Computed values

| crystal | symmetry | case | theory | calculated band gap [eV] |
|---|---|---|---|---|
| AlKS2 | C2, monoclinic | non-spin-polarized | DFT (PBE) | 2.5 |
| HO3V | Pnma, orthorhombic | - | r2SCAN+rVV10 | 3.0 |